Simulation summary

Calculations on a (10$\bar{1}$0) slab of Mg-Rh-Cu compound Mg$_{3}$RhCu$_{2}$ (space group No. 164) (7.6-Å-thick slab) with r2SCAN yield a mean density of states in a window of roughly ±0.2 eV centred on E$_{F}$ of 0.344 states/eV per atom. Calculations on ScTa2Ru (space group Immm) with PET-OMat-S (machine-learned potential) yield a heat of formation of -0.24 eV/atom. Calculations on titanium vanadium silicide (Ti$_{9}$VSi$_{6}$) (space group No. 149) with HSE06 yield a mean density of states in a window of roughly ±0.4 eV centred on E$_{F}$ of 0.400 states/eV per atom. Calculations on a (010) slab of strontium sulfide (SrS$_{3}$) (space group No. 41) (4.0-Å-thick slab) with MACE-MPA-0 (machine-learned potential) yield an E$_{surf}$ of 0.30 J m⁻². With r2SCAN, we obtain for a (010) slab of ordered Cd$_{0.6}$Hg$_{0.4}$S$_{0.4}$Te$_{0.6}$ (space group No. 8) (8.8-Å-thick slab) an ionization energy of 5.63 eV. Calculations on gadolinium zirconium oxide (Gd$_{2}$ZrO$_{5}$) (space group No. 63) with SevenNet-l3i5 (machine-learned potential) yield a G$_{H}$ of 42.19 GPa, an E$_{VRH}$ of 114.5 GPa, a VRH Poisson's ratio of 0.357, a polycrystalline longitudinal elastic wave velocity v$_{l}$ of 5.586 km s⁻¹, a S-wave velocity of the polycrystalline material of 2.631 km s⁻¹ and a Debye temperature (elastic) of 346.0 K. With Stillinger-Weber (force field), we obtain for ordered Cd$_{0.5}$Hg$_{0.5}$S$_{0.5}$Se$_{0.5}$ (space group No. 31) a bulk modulus of 59 GPa. With SCAN+rVV10, we obtain for silver chromium aluminum sulfide (AgCr$_{4}$AlS$_{8}$) (space group No. 216) (remark: not the ground state) a highest spin moment of any atom of 2.996 μ_B. Calculations on a (10$\bar{1}$0) slab of Co-Pd compound CoPd (space group No. 164) (4.6-Å-thick slab) with WC yield a net magnetization of 1.05 Bohr magnetons per atom. With r²SCAN+rVV10, we obtain for a (110) slab of Nb-Ir-Pd compound Nb$_{2}$IrPd (space group No. 123) (7.9-Å-thick slab) an E$_{surf}$ of 2.75 J m⁻². With PET-OMat-S (machine-learned potential), we obtain for the Mn-Fe-Ni compound Mn$_{4}$FeNi$_{5}$ (space group No. 123) a G$_{H}$ of 48.09 GPa, an E$_{VRH}$ of 130.3 GPa, an elastic modulus C$_{11}$ of 201.6 GPa, an elastic modulus C$_{12}$ of 93.03 GPa, an elastic modulus C$_{13}$ of 156.0 GPa and an elastic modulus C$_{33}$ of 189.5 GPa. Calculations on a (110) slab of scandium copper selenide (ScCuSe$_{2}$) (space group No. 12) (11.1-Å-thick slab) with PET-OMAD-S (machine-learned potential) yield an E$_{surf}$ of 0.64 J m⁻². With r2SCAN, we obtain for a neutral Sb vacancy in HfZrSbAs (space group P63mc) (32-atom cell, from the pure elements) a formation enthalpy of 3.79 eV. With HSE06, we obtain for cadmium mercury selenide (CdHg$_{2}$Se$_{3}$) (space group No. 36) a harmonic mean of the directional hole effective masses of 0.138 mₑ. Calculations on a Br-on-S substitution (BrS) (site 1 of 3) in AgCu$_{2}$PS$_{4}$ (space group No. 31) (1/16 substitution) with r²SCAN+D3(BJ)-ATM yield a total spin magnetic moment of the cell of 1 μ_B and a highest spin moment of any atom of 0.191 μ_B. With LDA, we obtain for a (001) slab of nickel zinc silicide (Ni$_{8}$ZnSi$_{2}$) (space group No. 71) (10.6-Å-thick slab) (remark: doubtful: it includes the strain energy of another functional's geometry) an E$_{surf}$ of 2.81 J m⁻². Calculations on the (010) surface of ZnTe (space group Pmmn) (19.8 Å film) with HSEsol yield an ionization energy of 5.62 eV. Experimentally, ZnTe (F-43m) has an ionisation energy of 5.79 eV. Calculations on a (100) slab of cadmium mercury sulfide (CdHg$_{2}$S$_{3}$) (space group No. 44) (12.4-Å-thick slab) with HSE06 yield a theoretical direct gap E$_{g}$,dir of 1.559 eV. Calculations on a neutral Sc-on-Co antisite in ScCo4Al8 (space group I4/mmm) (26-atom cell) with TM yield a mean density of states in a window of roughly ±0.4 eV centred on E$_{F}$ of 0.547 states/eV per atom. Calculations on a neutral O vacancy (VO) in radium platinum bismuth oxide (RaPtBiO$_{6}$) (space group No. 149) (relative to the pure elements, supercell of 27 atoms) with HSE06 (remark: doubtful: it includes the strain energy of another functional's geometry) yield a formation enthalpy of -0.44 eV. With optB88-vdW, we obtain for cesium thallium chloride (Cs$_{2}$Tl$_{3}$Cl$_{5}$) (space group No. 12) a harmonic mean of the directional hole effective masses of 2.398 mₑ. With r²SCAN+D3(BJ)-ATM, we obtain for the (100) surface of BeP2 (space group P21/c) (7.9 Å film) a theoretical direct gap E$_{g}$,dir of 1.474 eV. With HSE06+D3(BJ), we obtain for a neutral native As interstitial (As$_\text{i}$) in As (space group No. 164) (36-atom supercell) a theoretical energy gap between occupied and unoccupied states of 0.000 eV. Calculations on Li substituting for Mo in 2H-MoTe2 (space group P63/mmc) (1 in 8) with PBEsol+DMFT yield a largest persistent d-electron local moment in the paramagnet of 0.567 μ_B and a largest unscreened (instantaneous) d-shell local moment of 1.857 μ_B.